First-principles data

The reaction H(g) → H(surface) on initially unpassivated cobalt (0001) surface with hydrogen adsorbed to an areal density of 6.3 atoms/nm² (0.63 nm² supercell) was studied in rev-vdW-DF2//r2SCAN+rVV10 (remark: r2SCAN+rVV10 missed its lab check), where its ΔEr averaged over coverage from 0 to this value equals -2.97 eV. The substitutional Ru-S pair (both on Mo sites) in Mo (Im-3m) (supercell of 108 sites, relaxed pair distance 4.65 Å, unrelaxed 4.46 Å, 1 shared host neighbour) was studied in PBEsol on rescaled r2SCAN geometries (remark: the same calculation in r2SCAN missed its lab check on indium's pairs in Cu and Ag), where its E_bind (> 0 attractive, < 0 repulsive) equals 0.036 eV. The As(Ge)–Bi(Ge) pair in diamond-cubic Ge (net spin moment: 0 μB for charge +2, 1 μB for charge +1) was studied in HSE06 (remark: one charge is never the lowest (negative U); the pair isn't bound at some charges; such values missed their lab check), where its reorganisation energy λ for q = +2, starting at the q = +1 equilibrium geometry equals 0.13 eV, its Huang–Rhys factor S for relaxation in charge state +2 from the geometry of charge state +1 equals 10, its effective phonon frequency ħΩ for charge state +2 in the +2/+1 configuration coordinate diagram equals 13 meV, its effective phonon frequency ħΩ for charge state +1 in the +2/+1 configuration coordinate diagram equals 9 meV and its PL band width W(0 K) for hole capture by the +1 state equals 0.10 eV. P atom adsorption on the (100) surface of Cu (Fm-3m) (unreconstructed vicinal (9 -1 1) surface, steps along [011], 11.4 Å terraces, one P per 7.6 Å of step, P at the step bonded to 2 step-foot, 2 terrace and 1 step-edge Cu) was studied in r2SCAN+rVV10 on rescaled PBEsol geometries (remark: not checked against measurements), where its ΔE vs. lowest-energy terrace site equals -0.09 eV.